Simulation summary

compound	symmetry	case	functional	ΔEf [eV atom⁻¹]
Mg8Cd23ZnSe32	P-42m	-	HSEsol	-0.90
MgHfO3	R-3	-	r2SCAN+rVV10	-3.49
DyBiBr6	C2	-	r2SCAN+rVV10	-1.47
Tb2MgPd2	P4/mbm	-	BEEF-vdW	-0.76
Zn15CrHf16O48	P1	-	r2SCAN	-2.87
CdGa2SnO6	R3	-	r2SCAN	-1.80
Ca7ZnV8O16	C2/m	-	r2SCAN	-2.60
Sc4O5	I4/m	-	r2SCAN+rVV10	-3.54
bismuth pentafluoride	I4/m	-	r2SCAN+rVV10	-1.98
W9C4	R32	-	r2SCAN	0.01
Ca2CoNi2As3	Immm	-	r2SCAN	-0.73
HgCd2Te2S	Cmc2_1	-	r2SCAN+rVV10	-0.44
Ti5Sb3N	P6_3/mcm	-	r2SCAN	-0.83
Hf4CoAg	P4/mmm	-	r2SCAN	-0.17
eta-Nb3Fe3N	-	-	r2SCAN	-0.48
Sr2BiH	P4/nmm	-	r2SCAN+rVV10	-1.01
La2Ni3IrSi4	P4mm	-	r2SCAN	-0.83
B2 FeCo	-	-	OFR2	-0.11
Sr16ScCr7Sb8O48	I4/m	-	r2SCAN+U	-2.67
Mn6Ga2C	P4/mmm	-	r2SCAN	-0.16
Mg4Rh3Zn	I4/mmm	-	r2SCAN	-0.46
SrAg2GeSe4	I222	-	r2SCAN+rVV10	-0.79
W31Ru	Fm-3m	non-spin-polarized	r2SCAN	0.03
U4Ir7Ge6	Im-3m	-	r2SCAN	-0.69
GaV3O8	P2_1/m	-	HSE06	-2.38
SmSI	R-3m	-	optB86b-vdW	-1.86
Ba3(BO3)As	P6_3/mmc	-	HSEsol	-2.48
Mg4(CN2)N2	Pnma	-	r2SCAN	-0.77
Hf2CuGe2	P4/mbm	-	r2SCAN	-0.49
Nd8AlCr7O24	P-1	-	r2SCAN+U	-3.22
Ba2ZnS3	Pnma	-	r2SCAN	-1.96
TbBi2O4Br	P4/mmm	-	r2SCAN+D4	-2.23